DFT results

triclinic Sn₅AlNa [P1, No. 1], temperature: 900, bands: hse06, carriers: holes, doping: 19 | strained cells' levels (r2SCAN, without spin-orbit coupling) | holes' deformation potential: 1.7 eV
tetragonal OsWTa₈Sb₂ [P4mm, No. 99] | r2SCAN+rVV10 | volume: 18.6 Å³/atom